formula & case & functional & remark & result \\
\hline
H-covered Si(001)-2×1 & reaction SiCl2(g) + H* → SiHCl2* (insertion in a surface bond) at a surface Si atom, 2.36 nm² cell & transition-state theory on RPBE//r2SCAN+rVV10 & not checked against measurements & log10 of the rate of crossing the barrier in s⁻¹ (from the gas at 1 Torr, per free site, 400 °C) -4.7; log10 of the rate of crossing the barrier in s⁻¹ (from the gas at 1 Torr, per free site, 600 °C) -3.3; log10 of the rate of crossing the barrier in s⁻¹ (from the gas at 1 Torr, per free site, 800 °C) -2.3; log10 of the rate of crossing the barrier in s⁻¹ (from the gas at 1 Torr, per free site, 1000 °C) -1.6 \\
Cl-covered Ge(111) & reaction SiH4(g) + Cl* → H* + SiH3Cl(g) (exchange with a surface group; the two bonds swap partners) at a surface Ge atom, 1.25 nm² supercell & transition-state theory on HSE06-D3(BJ)//r2SCAN+rVV10 & not checked against measurements & log10 of the rate of crossing the barrier in s⁻¹ (from the gas at 1 Torr, per free site, 300 °C) -11.4; log10 of the rate of crossing the barrier in s⁻¹ (from the gas at 1 Torr, per free site, 400 °C) -9.3; log10 of the rate of crossing the barrier in s⁻¹ (from the gas at 1 Torr, per free site, 500 °C) -7.7; log10 of the rate constant of crossing the barrier in s⁻¹ (from the adsorbed state, 300 °C) -4.5 \\
hydroxylated α-cristobalite SiO2(101) with 4.9 single silanols per nm² & etch step (*NH)2(*O)SiF + HF(g) → (*NH)(*O)SiF2···*NH2 (HF adding across the Si-N back bond; NH in place of two of the site's O neighbours), 1.63 nm² supercell & transition-state theory on r2SCAN+rVV10 & this method missed its lab check on barriers; a lower path may exist & log10 of the rate of crossing the barrier in s⁻¹ (from the gas at 1 Torr, per free site, 25 °C) -2.8; log10 of the rate of crossing the barrier in s⁻¹ (from the gas at 1 Torr, per free site, 250 °C) -0.7; log10 of the rate of crossing the barrier in s⁻¹ (from the gas at 1 Torr, per free site, 600 °C) 0.5; log10 of the rate constant of crossing the barrier in s⁻¹ (from the adsorbed state, 25 °C) -2.0; log10 of the rate constant of crossing the barrier in s⁻¹ (from the adsorbed state, 250 °C) 4.4; log10 of the rate constant of crossing the barrier in s⁻¹ (from the adsorbed state, 600 °C) 7.8 \\
Cl-covered Si0.5Ge0.5(001)-2×1, strained to the lattice of Si (−2.0%) & reaction SiH4(g) + Cl* → H* + SiH3Cl(g) (exchange with a surface group; the two bonds swap partners) at a surface Si atom, 2.36 nm² cell & transition-state theory on rev-vdW-DF2//r2SCAN+rVV10 & not checked against measurements; one random arrangement of the alloy & log10 of the rate of crossing the barrier in s⁻¹ (from the gas at 1 Torr, per free site, 400 °C) -7.3; log10 of the rate of crossing the barrier in s⁻¹ (from the gas at 1 Torr, per free site, 600 °C) -4.8; log10 of the rate of crossing the barrier in s⁻¹ (from the gas at 1 Torr, per free site, 800 °C) -3.3; log10 of the rate of crossing the barrier in s⁻¹ (from the gas at 1 Torr, per free site, 1000 °C) -2.2 \\
a-Si3N4 (4.3 F nm⁻², 4.3 NH nm⁻²) & etch step (*N)SiF3 + HCl(g) → *NH + SiClF3(g) (HCl breaking the last Si-N back bond; once the site has reacted with 2 HF), surface Si with pre-reaction bonds to F of 1.57, 1.57 and 1.58 Å and to N of 1.68 Å, of which the 1.68 Å one breaks, lateral cell area 1.16 nm² & transition-state theory on RPBE//r2SCAN+rVV10 & r2SCAN+rVV10 missed its lab check on barriers; its edge-sharing tetrahedra may be unusually reactive; one patch of a glass that a learned potential made; one site of one small amorphous model; the reference surface relaxed to a lower form; the surface is metastable, as it has a lower form & log10 of the rate of crossing the barrier in s⁻¹ (from the gas at 1 Torr, per free site, 25 °C) -21.2; log10 of the rate of crossing the barrier in s⁻¹ (from the gas at 1 Torr, per free site, 250 °C) -11.4; log10 of the rate of crossing the barrier in s⁻¹ (from the gas at 1 Torr, per free site, 600 °C) -6.1 \\
bare (0001) surface of α-Al2O3 & etch step CH2F2(g) → CH2F (on 1 O) + F (on 1 Al) (CH2F2 breaking its C-F bond), cell area 1.37 nm² & transition-state theory on rev-vdW-DF2//r2SCAN+rVV10 & not checked against measurements & log10 of the rate of crossing the barrier in s⁻¹ (from the gas at 1 Torr, per free site, 250 °C) 1.6; log10 of the rate of crossing the barrier in s⁻¹ (from the gas at 1 Torr, per free site, 600 °C) 1.5; log10 of the rate constant of crossing the barrier in s⁻¹ (from the adsorbed state, 25 °C) 0.7; log10 of the rate constant of crossing the barrier in s⁻¹ (from the adsorbed state, 250 °C) 5.5; log10 of the rate constant of crossing the barrier in s⁻¹ (from the adsorbed state, 600 °C) 8.1 \\
F-terminated m-HfO2(-111) (18.3 F nm⁻²) & ligand transfer F* + SiCl4 → Cl* + SiFCl3, which hands Cl to a top Hf atom (originally bonded to 5 F and 3 O), 1.31 nm² supercell & transition-state theory on rev-vdW-DF2//r2SCAN+rVV10 & r2SCAN+rVV10 missed its lab check on barriers; the starting site has a lower form; the surface is metastable, as it has a lower form & log10 of the rate of crossing the barrier in s⁻¹ (from the gas at 1 Torr, per free site, 150 °C) -10.1; log10 of the rate of crossing the barrier in s⁻¹ (from the gas at 1 Torr, per free site, 250 °C) -8.1; log10 of the rate of crossing the barrier in s⁻¹ (from the gas at 1 Torr, per free site, 350 °C) -6.7; log10 of the rate constant of crossing the barrier in s⁻¹ (from the adsorbed state, 150 °C) -2.7; log10 of the rate constant of crossing the barrier in s⁻¹ (from the adsorbed state, 250 °C) -0.1; log10 of the rate constant of crossing the barrier in s⁻¹ (from the adsorbed state, 350 °C) 1.7 \\